First-principles data

With DFT (PBEsol), we obtain for CdZnSSe in P3m1 (at 4 GPa) a hole conductivity effective mass (directional harmonic mean) of 0.267 m0.
With r2SCAN meta-GGA, we obtain for cubic BTO in Pm-3m ([110] axis strained uniaxially by +1%) (remark: doubtful) a hole conductivity effective mass (directional harmonic mean) of 1.195 m0.